DFT results

O3PbTi (space group I4/mcm), at a pressure of 8 GPa by DFT (PBE) -> relative volume change -4.155 %
ordered W0.5Mo0.5Se2 (space group P-3m1), at a pressure of 6 GPa by rev-vdW-DF2 -> relative volume change -8.878 %
Al2GaInN4 (space group P-6m2), at a pressure of 4 GPa by r2SCAN meta-GGA -> relative volume change -2.165 %
Ga2SbCl (space group P-6m2), at 2 GPa by rev-vdW-DF2 -> relative volume change -10.99 %
Cu4LaPd (space group R3m), at a pressure of 3 GPa by DFT (PBEsol) -> relative volume change -2.468 %
LaO3Sc (space group P3m1), at a pressure of 8 GPa by r2SCAN meta-GGA -> relative volume change -5.529 %
ordered Zr0.5Ti0.5O2 (space group P-4m2), at a pressure of 8 GPa by DFT (PBE) -> relative volume change -4.681 %
BaF4Hg (space group R-3m), at a pressure of 2 GPa by DFT (PBEsol) -> relative volume change -2.403 %
RbPbI2Br (space group P4/mmm), at 3 GPa by DFT (PBEsol) -> relative volume change -11.44 %
MgLaYO4 (space group I4mm), at 4 GPa by r2SCAN meta-GGA -> relative volume change -2.435 %
O12SeTe3 (space group P4/m), at a pressure of 10 GPa by DFT (PBEsol) -> relative volume change -5.949 %
IrAgGa6 (space group P-6m2), at 2 GPa by DFT (PBEsol) -> relative volume change -2.101 %
NbRu (space group P4/mmm), at 20 GPa by DFT (PBEsol) -> relative volume change -6.577 %
AlO6ScY2 (space group P-6m2), at a pressure of 9 GPa by DFT (PBEsol) -> relative volume change -4.643 %
C3Si5 (space group R3m), at a pressure of 3 GPa by PBE+D3(BJ) -> relative volume change -2.166 %
Al2O6SnSr (space group I-42m), at a pressure of 2 GPa by r2SCAN meta-GGA -> relative volume change -1.091 %
InNaO2 (space group R-3m), at a pressure of 20 GPa by DFT (PBE) -> relative volume change -14.52 %
GeHf2O8Si (space group I-4), at a pressure of 3 GPa by DFT (PBEsol) -> relative volume change -1.183 %
Ag2AuCuIn (space group R3m), at a pressure of 4 GPa by r2SCAN meta-GGA -> relative volume change -3.517 %
CuFeP (space group P-62m), at 2 GPa by DFT (PBE) -> relative volume change -1.307 %
Co3Rh (space group P-6m2), at a pressure of 5 GPa by DFT (PBEsol) -> relative volume change -1.933 %
In3Pd3Sn2 (space group R3m), at a pressure of 6 GPa by DFT (PBE) -> relative volume change -8.824 %
PbAl2HfO6 (space group P4/mmm), at 4 GPa by DFT (PBEsol) -> relative volume change -1.820 %
Al3NiW (space group I4mm), at a pressure of 5 GPa by DFT (PBE) -> relative volume change -3.152 %
Cd3SeTe2 (space group P3m1), at a pressure of 4.5 GPa by DFT-LDA -> relative volume change -7.350 %
ordered W0.5Mo0.5O3 (space group P4/mmm), at a pressure of 5 GPa by r2SCAN meta-GGA -> relative volume change -1.956 %
BiGa2LaO6 (space group P4/mmm), at a pressure of 6 GPa by DFT (PBE) -> relative volume change -3.179 %
Br3Mg2PbSb (space group P4/mmm), at a pressure of 0.5 GPa by DFT-LDA -> relative volume change -1.204 %
MoN2Ti (space group P-3m1), at a pressure of 15 GPa by DFT (PBEsol) -> relative volume change -4.052 %
Au2NaClBr2 (space group P3m1), at 2 GPa by DFT (PBE) -> relative volume change -5.583 %
AlB5P6 (space group P-62m), at a pressure of 4 GPa by PBE+D3(BJ) -> relative volume change -9.360 %
Al2CoNi (space group P4/mmm), at a pressure of 8 GPa by DFT-LDA -> relative volume change -3.675 %